At the r²SCAN+U level, cubic Mn2V3O8 (P4332) shows a theoretical energy gap of 0.9 eV.

According to r²SCAN+rVV10, tetragonal Pb3TiO5 (P4/nmm) has a net magnetization of 0.0 μB per atom.

At the G0W0 from r²SCAN level, monoclinic Al5As3S3 (Cm) shows a theoretical minimum direct gap minus fundamental gap from G0W0, excluding exciton binding of 0.00 eV.

According to r²SCAN+rVV10, orthorhombic CuHg2AlTe4 (Pmn21) has a max. principal κ_L (300 K, BTE, r2SCAN) of 1.32 W/m·K and a r²SCAN+vdW ratio κ_ph(50 nm grains)/κ_ph(bulk) at 300 K of 56.4 %.

According to r²SCAN, tetragonal Zn2PbGeAs4 (I-4) has a ρ of 6.01 g/cc, a formation energy ΔE_cp relative to the most competing phases of 40 meV atom⁻¹ and an atomisation energy per atom of 2.81 eV per atom.

At the r²SCAN, with independent particles level, orthorhombic MnB4 (Pnnm) shows a film n at 365 nm of 3.48.

At the the Boltzmann equation for a metal (on r²SCAN's electron-phonon coupling, with PBEsol's spin-orbit correction) level, Pd3Pb2P (Cmc21) shows a r2SCAN electron mean free path at 300 K, including any spin-orbit correction of 7.0 nm, a r2SCAN electron-phonon resistivity at 300 K, SOC-corrected where applicable of 40.03 μΩ cm, a r2SCAN square-wire resistivity ρ (w = 8 nm, T = 300 K, any SOC correction included) of 60.7 μΩ cm, a r2SCAN Drude scattering time τ of electrons at 300 K, including any SOC correction of 11.4 fs, a resistivity along the most resistive direction divided by that along the least resistive (r²SCAN, any spin-orbit correction included) of 1.18 and a lowest principal value of ρ_e-ph at 300 K from r2SCAN with any correction for spin-orbit interaction of 36.86 μΩ cm.

According to HSE06, Ag2HgSnTeSe3 (P1) has a net magnetization of 0.0 μB per atom.

According to PBEsol, ZrTa5C5 (C2/m) has a net magnetization of 0.0 μB per atom.

At the r²SCAN level, the (112) face of tetragonal Y5Cd4Al (P4/mmm) shows a surface energy γ of 1.2 J m⁻².

At the r²SCAN+rVV10 level, WSeS (Pnma) shows a formation energy from the elements of -0.8 eV per atom.

At the r²SCAN level, the (100) surface of Hf4BN3 (Pm-3m) shows a surface energy γ of 1.7 J m⁻².